DFT results

Formula & Case & Functional & Remark & H_rel (298 K, separated reactants as zero) [kJ mol⁻¹] \\
\hline
product complex of the gas-phase reaction Si(OCH3)3(CH2CH2CH3) + B(OH)(OSiH3)2 → Si(OCH3)2(CH2CH2CH3)(OB(OSiH3)2) + CH3OH & singlet; second reactant: a molecular model of boron's hydroxyl; surface modeled: silica & PW6B95-D3(BJ)//ωB97X-D3(BJ) & not checked against measurements & -38.0 \\
product complex in the SiCl3 + NH3 abstraction channel of the gas-phase SiHCl3 + NH2 reaction & in the doublet electronic state & PW6B95-D3(BJ)//ωB97X-D3(BJ) & not checked against measurements & -100.2 \\
product complex for the gas-phase ligand-exchange reaction TiI4 + AlCl3 → TiClI3 + AlCl2I & singlet state & PBE0-D3(BJ)//ωB97X-D3(BJ) & not checked against measurements & -60.5 \\
product complex for the gas-phase ligand-exchange reaction MoOF4 + BH3 → MoH(O)F3 + BH2F & singlet state & PW6B95-D3(BJ)//ωB97X-D3(BJ) & not checked against measurements & -60.0 \\
intermediate species in the vapor-phase ligand exchange of Nb(CH3O)5 with AlH3 producing NbH(CH3O)4 and AlH2(CH3O) & S = 0, new bonds formed and old bonds not yet broken & r²SCAN-D4//ωB97X-D3(BJ) & not checked against measurements & -171.0 \\
the reactant complex of the gas-phase insertion AlH(CH3)2 + SiF2 → AlH(SiF2CH3)(CH3) & singlet & r²SCAN-D4//ωB97X-D3(BJ) & not checked against measurements & -109.7 \\
product complex of the gas-phase reaction Si(CH3)3(NHSi(CH3)3) + Si(OH)2(OSiH3)2 → Si(CH3)3(OSi(OH)(OSiH3)2) + Si(CH3)3(NH2) & singlet; second reactant: a molecular model of a geminal silanol; surface modeled: silica & ωB97M-V//ωB97X-D3(BJ) & not checked against measurements & -101.3 \\
reactant complex (RC) of the oxidative addition Co(CO)2(NO)(g) + CH3CH2I(g) → Co(C2H5)I(CO)2(NO)(g) & singlet state & PBE0-D3(BJ)//ωB97X-D3(BJ) & not checked against measurements; spin-contaminated & -71.2 \\
entrance-channel complex of the gas-phase InCl3 + CH3 → InCl2 + CH3Cl abstraction & in the doublet electronic state & PW6B95-D3(BJ)//ωB97X-D3(BJ) & not checked against measurements & -41.8 \\
post-reactive complex for MoO2F2 + SiH2Cl2 → MoO2(SiHCl2)F + HF (silylation, gas phase) & singlet state & ωB97M-V//ωB97X-D3(BJ) & not checked against measurements & 82.4 \\
gas-phase encounter complex of MoO2Br2 and SiH3OH leading to MoO2(OSiH3)Br and HBr & singlet; second reactant: a molecular model of a lone silanol, in its smallest model; surface modeled: silica & PW6B95-D3(BJ)//ωB97X-D3(BJ) & not checked against measurements & -30.7 \\
the reactant complex of the gas-phase abstraction Ru(chd)(CO)3 + H → Ru(cyclo[CH2CHCHCHCHCH])(CO)3 + H2 & doublet; chd: 1,3-cyclohexadiene & ωB97M-V//ωB97X-D3(BJ) & not checked against measurements & -90.6 \\
product complex for the gas-phase ligand-exchange reaction Nb(CH3O)5 + Si2H6 → NbH(CH3O)4 + CH3OSiH2SiH3 & singlet state & ωB97M-V//ωB97X-D3(BJ) & not checked against measurements & -16.5 \\
pre-reactive complex for the protonolysis reaction SnCl4 + N2H4 → Sn(NH2NH)Cl3 + HCl in the gas phase & singlet state & ωB97M-V//ωB97X-D3(BJ) & not checked against measurements & -74.0 \\
NbF4···HF complex in the exit channel of the gas-phase abstraction reaction between NbF5 and atomic hydrogen & in the doublet electronic state & r²SCAN-D4//ωB97X-D3(BJ) & not checked against measurements & -50.3 \\
product complex for the gas-phase ligand-exchange reaction TaI5 + AlH3 → TaHI4 + AlH2I & singlet state & PBE0-D3(BJ)//ωB97X-D3(BJ) & not checked against measurements & -183.8 \\